When Ni14CuAl (Amm2) is calculated with DFT (r2SCAN), the net magnetic moment μ is 0.55 μ_B/atom.

When CeLa2N4Pu (P2/m, monoclinic) is calculated with DFT (r2SCAN), the net magnetic moment μ is 0.00 μ_B/atom.

We ran r2SCAN+U on Ca2F8Np (I4/mmm, tetragonal) and found that its net magnetic moment μ is 0.27 μ_B/atom.

We ran DFT (r2SCAN) on IrNiRh6 (C2/m, monoclinic) and found that its net magnetic moment μ is 0.00 μ_B/atom.

We ran r2SCAN+rVV10 on K2OsBr6 (I4/mmm) and found that its net magnetic moment μ is 0.00 μ_B/atom.

We ran DFT (r2SCAN) on Gd3O6Y (Cmc21, orthorhombic) and found that its net magnetic moment μ is 0.00 μ_B/atom.

When Mg3Ni2Pd (P4/mmm, tetragonal) is calculated with DFT (r2SCAN), the net magnetic moment μ is 0.08 μ_B/atom.

We ran DFT (r2SCAN) on LiSe4TiU (Imma, orthorhombic) and found that its net magnetic moment μ is 0.43 μ_B/atom.

We ran r2SCAN+U on FeO13Pb4Sb3 (R3m, rhombohedral) and found that its net magnetic moment μ is 0.00 μ_B/atom.

When Ca2Fe2O7 (Fd-3m, cubic) is calculated with r2SCAN+U, the net magnetic moment μ is 0.55 μ_B/atom.

When Y2AgGa3 (Cm) is calculated with DFT (r2SCAN), the net magnetic moment μ is 0.09 μ_B/atom.

We ran r2SCAN+U+rVV10 on Ce2NiF10·8H2O (P21/c, monoclinic) and found that its net magnetic moment μ is 0.05 μ_B/atom.

We ran DFT (r2SCAN) on AmHO12P4 (P-1, triclinic) and found that its net magnetic moment μ is 0.33 μ_B/atom.

We ran r2SCAN+rVV10 on Cl4ORbU (C2/m, monoclinic) and found that its net magnetic moment μ is 0.00 μ_B/atom.

When AgCl6TcTl (P-31c, trigonal) is calculated with r2SCAN+rVV10, the net magnetic moment μ is 0.00 μ_B/atom.

We ran DFT (r2SCAN) on Fe14SiZn (P4/mmm, tetragonal) and found that its net magnetic moment μ is 2.24 μ_B/atom.

We ran r2SCAN+U+rVV10 on Cl6CrKY (C2/c, monoclinic) and found that its net magnetic moment μ is 0.44 μ_B/atom.

When Pd4Ti5Zn (Pmmm, orthorhombic) is calculated with DFT (r2SCAN), the net magnetic moment μ is 0.00 μ_B/atom.

We ran DFT (r2SCAN) on F7PuRb3 (Cm, monoclinic) and found that its net magnetic moment μ is 0.36 μ_B/atom.

When La3RuSn (Pm, monoclinic) is calculated with DFT (r2SCAN), the net magnetic moment μ is 0.09 μ_B/atom.

We ran r2SCAN+U on CrNpO6Sr2 (I4/m, tetragonal) and found that its net magnetic moment μ is 0.00 μ_B/atom.

When AgBaCdCl6 (C2, monoclinic) is calculated with r2SCAN+rVV10, the net magnetic moment μ is 0.00 μ_B/atom.

When CoSiTi (P-62m, hexagonal) is calculated with DFT (r2SCAN), the net magnetic moment μ is 0.00 μ_B/atom.

We ran r2SCAN+rVV10 on Cs4H6Pt (Im-3m, cubic) and found that its net magnetic moment μ is 0.14 μ_B/atom.